Calculated properties

LAK on r2SCAN geometries run on non-crystalline In-Zn oxide of metal composition In:Zn = 1:3, Zn atom (bonded to 4 O; 3.45 Å from the defect) at interstitial H (charge -1; as a hydroxyl; nearest metals Zn at 2.3 Å, Zn at 2.4 Å, Zn at 2.5 Å, Zn at 2.5 Å and Zn at 2.5 Å) (remark: such values missed their lab check; a learned potential made the glass; it may ionize in a larger cell; metals trap two of the electrons, and in HSE06 such forms are almost never as stable as charge +1) finished: C_Q(⁶⁷Zn) = 17.9 MHz
r2SCAN meta-GGA run on amorphous InGaZnO_x (In/Ga/Zn molar ratio 1/3/2), Zn atom (bonded to 4 O; 3.68 Å from the defect) at an O vacancy (charge +2; the missing O was bonded to 2 In and 1 Ga; nearest metals In at 2.2 Å, Ga at 2.8 Å, In at 3.0 Å, Zn at 3.2 Å and Ga at 3.3 Å) (remark: such values missed their lab check; a learned potential made the glass) finished: C_Q(⁶⁷Zn) = 26.4 MHz, quadrupolar asymmetry parameter η_Q = 0.69